Computed values

crystal & space group & system & method & remark & result \\
\hline
otherwise H-covered Si(110) & - & band of the Si-H stretch of SiH bonded to three Si (one mode per cell) at the reacting site after the step SiH4(g) → SiH3* + H* (at two bonded surface atoms (bare Si and bare Si)), 1.3 nm² cell & DFT-PBEsol & not checked against measurements; the product may have lower forms; rough, from few k-points & infrared intensity (per cell, summed over both in-plane directions) 56 km/mol \\
amorphous SiO2 with 4.1 OH/nm² & - & reaction [C2H3O2]* + Ru(EtCp)2 → EtCp* + [C2H3O2]Ru(EtCp) (Ru(EtCp)2 = bis(ethylcyclopentadienyl)ruthenium) at a full inhibitor layer of acetic acid (bound by AcOH + OH* → C2H3O2* + H2O; 3.4 per nm²), lateral cell area: 1.45 nm² & r2SCAN+rVV10 & not checked against measurements; one patch of a glass that a learned potential made; the slab has a lower form & reaction energy (from the separated reactants to the adsorbed products) 1.90 eV; reaction energy (from the separated reactants to the separated products) 3.01 eV \\
gaseous SI & - & name: sulfur monoiodide & CCSD(T)//ωB97X-D3(BJ) & not checked against measurements & vertical ionization energy 9.00 eV; vertical electron affinity 2.43 eV; adiabatic electron affinity 2.54 eV; anion vertical detachment energy 2.56 eV \\
beta-Ga2O3 & C2/m & Li on Ga's site next to Li on Ga's site, in its lowest form at each charge & DFT (r2SCAN) & the pair may not be bound; its two charges lie on unlike sites or axes; not checked against measurements & transition level above valence band (-1/-3) 1.30 eV; pressure coefficient of the transition level's height above the valence band (-1/-3) -3 meV/GPa; pressure coefficient of the transition level's depth below the conduction band (-1/-3) 48 meV/GPa \\
reaction Mo(HN(CH3)2)(N(CH3)2)(NH)* → Mo(N(CH3)2)(NH)* + HN(CH3)2* on Mo/N-terminated β-Mo2N(001) & - & - & r2SCAN+rVV10//rev-vdW-DF2 & the same calculation in rev-vdW-DF2 missed its lab check; the barrier may be too low, as DFT didn't follow the whole path & activation barrier from the adsorbed reactant 1.09 eV \\
amorphous HfO2 with 6.7 OH/nm² & - & inhibitor layer of butylphosphonic acid (bound by BuPO3H2 + OH* → PC4H10O3* + H2O), grafting density 0.8 molecules/nm², 1.19 nm² simulation cell & r2SCAN+rVV10 & one patch of a glass that a learned potential made; sensitive to the site; some protons have moved & fraction of the surface covered by the molecules' van der Waals spheres 0.34; diameter of the widest opening 7.4 Å; mean height of the molecules' top atoms above the surface 3.1 Å \\
NiAl & Pm-3m & P trapped at a vacancy of Al & DFT (r2SCAN) & not checked against measurements; the lone vacancy reconstructs, with one Ni atom moved from its own site to a site of Al & log10 of the vacancies per host atom needed to trap half of the P (100 °C) -72.0; log10 of the vacancies per host atom needed to trap half of the P (400 °C) -39.3; log10 of the vacancies per host atom needed to trap half of the P (800 °C) -24.2 \\
low-density non-crystalline InGaZnO4 (mass density 4.75 g/cm³) & - & O atom (bonded to 1 In, 1 Ga and 1 Zn; 3.67 Å from the defect) at interstitial H (charge +1; as a hydroxyl; nearest metals Zn at 2.4 Å, In at 2.5 Å, Zn at 2.6 Å, Ga at 3.3 Å and Ga at 3.7 Å) & DFT (r2SCAN) & not checked against measurements; a learned potential made the glass; without the cell's charged background, about 0.2 eV higher per unit of positive charge; with the core hole its sign may differ & initial-state O 1s binding-energy shift (relative to its element's mean in the defect-free film) 0.07 eV; initial-state O 1s binding-energy shift (relative to the same atom without the defect) 0.07 eV \\